GGA-PBEsol predicts that La2CoPt3Ge4 (P-4m2) (spins ferromagnetic) has a lattice parameter a of 4.284 Å, a cell parameter along the c axis of 10.12 Å, a mass density of 10.84 g/cm³ and an average nearest-neighbor distance ⟨d_NN⟩ of 2.647 Å.
SevenNet-l3i5 (machine-learned potential) predicts that KGaSiS4 (I-4) (remark: without LO-TO splitting) has an ω_max(Γ) of 462 cm^-1.
PET-MAD-S 1.6 (machine-learned potential) predicts that monoclinic Sc3AsS3 (P21/m) has a shear modulus (VRH average) of 41.50 GPa, an E_VRH of 105.9 GPa, a VRH Poisson's ratio of 0.276, a polycrystalline P-wave velocity of 6.182 km/s, an isotropic aggregate V_S of 3.437 km/s and a Debye characteristic temperature from elastic data of 415.3 K.
DFT-LDA predicts that tetragonal Sr4Sb2S (I4/mmm) has a calculated E_g of 0.7 eV.
MGGAC predicts that monoclinic SnSi4O9 (C2) (under 4.5 GPa) (remark: doubtful) has an electron band mass of 1.33 m0.
r²SCAN predicts that orthorhombic TiNbMoCu (Pmmm) (+1.5% isotropic strain within the (001) plane) has a near-Fermi-level density of states (DOS, window half-width ≈ 0.4 eV) of 0.850 states/eV per atom, a strain energy of 5.154 meV atom⁻¹ and an average in-plane stress (σ_xx + σ_yy)/2 (tensile > 0) of 3.668 GPa.
r²SCAN predicts that PbSnMgSe3 (P21/m) has an average volume per atom of 30 Å³ per atom.
GGA-PBEsol gives tetragonal Ti2VPd12 (I4/m) an average volume per atom of 14 Å³ per atom.
SevenNet-l3i5 (machine-learned potential) predicts that monoclinic HfV2TiN2 (Pm) (remark: doubtful: it relaxed to a cell whose proportions differ from the given one's by over 8%) has a ΔH_f of -1.1 eV atom⁻¹.
HSE predicts that KTiTe2 (R3m) has a largest local magnetic moment (spin contribution) of 1.001 μ_B.
optB88-vdW gives rhombohedral CdGaPTe (R3m) an average volume per atom of 28 Å³ per atom.
GGA-PBEsol gives Ca3SeTe2 (P-3m1) (remark: without LO-TO splitting) an ω_max(Γ) of 233 cm^-1.